formula & system & functional & remark & charge state stable throughout the bixbyite In$_2$O$_3$ bandgap [e] \\
\hline
sulfur-decorated oxygen vacancy close to the a-Al$_2$O$_3$/bixbyite-In$_2$O$_3$(001) interface & 0.0 Å into the bixbyite In2O3 from interface 1 & r²SCAN & one site in one model; shallow levels aren't counted & 0.00 \\